Compound  Case  Functional  Remark  Ge–H bond length [angstrom]  Ge–Si bond length [angstrom]  Ge–Ge bond length [angstrom]  Substrate–adsorbate bond distance d(Ge–Mo) [angstrom]
(100) surface of Si$_{0.5}$Ge$_{0.5}$ with each dimer capped by OH at silicon and H at germanium, the groups alternating sides along the row  surface Ge atom (bonded to H, Si and Ge, and to Mo of the adsorbate; 1.4 Å below the adsorbate-free surface's top heavy atom) beside reacted MoF6 (split into F5Mo (on Ge) and F (on Si)), at a coverage of 0.82/nm²  r²SCAN+rVV10  one random arrangement of the alloy; other products may be lower  1.54  2.40  2.44  2.69